According to PBEsol ΔSCF on HSE06 geometries, a Hf atom (bonded to 6 O at 1.99 to 2.71 Å; 2.2 Å from the defect's centre; 0.7 Å into the amorphous HfO2 from the interface) at an O vacancy (charge +2; 0.3 Å into the amorphous Al2O3 from the interface) in a stack of HfO2 on Al2O3 (both amorphous) (remark: atoms' shifts narrowly missed their lab check; one small model of the interface; includes a wider rearrangement of the stack; atoms move off their sites; the defect has rebonded away from its first site; the frozen core made Hf's shifts 21% too large in test molecules) has a Hf 4f binding energy shift arising from final-state effects, relative to the average line inside the amorphous HfO2 in the absence of the defect of 0.14 eV.